crystal	space group	theory	density of states at the Fermi level [per eV per atom]
GaMgNSc2	P4/mmm, tetragonal	r2SCAN	0.076
Au4MgSi3Sr2	P-4m2, tetragonal	r2SCAN	0.42
Ge2LaMgSc	I-4m2, tetragonal	r2SCAN	0.29
Ir3Y3Zn	Cmcm, orthorhombic	r2SCAN	0.54
Mn4CoGaN2	P-6m2	r2SCAN	0.44
Cu2PuSe4Tl2	C2/m, monoclinic	r2SCAN+rVV10	0.34
Al3FeMn2	P4/mmm, tetragonal	r2SCAN	0.48
CoGa5Sc3	P-62m, hexagonal	r2SCAN	0.32
Au2Ca5Ga	I4/mcm, tetragonal	r2SCAN	0.55
YZrAu2	Amm2	r2SCAN	0.71
Nb2CuC	P63/mmc	r2SCAN	0.64
Au2PtIn	I-4m2	r2SCAN	0.31
Ta5W5Mo2	C2/m	r2SCAN	0.51
SrZn5	Pnma, orthorhombic	r2SCAN	0.39
Pd4Sn3	I4/mmm, tetragonal	r2SCAN	0.34
Dy3S4	I-43d	r2SCAN	0.60
FeIrMg2O6	R3, rhombohedral	r2SCAN+U	0.081
Cu9Ga2Ge	P4/mmm, tetragonal	r2SCAN	0.28
Sr2Ir	Fm-3m	r2SCAN	1.02
C4HfTa5	C2/m, monoclinic	r2SCAN	0.27
Au9SrZn2	I41/amd, tetragonal	r2SCAN	0.31
CrNbSe4	P2/m, monoclinic	r2SCAN+rVV10	0.14
Nb7Se12	C2/m, monoclinic	r2SCAN+rVV10	0.48
Mg2Pd3Sc3	P63/mcm, hexagonal	r2SCAN	0.84